Calculated properties

[rVV10] Hf4 S8 Se2 V1 [Cm]: mean atomic volume = 22.5 Å3/atom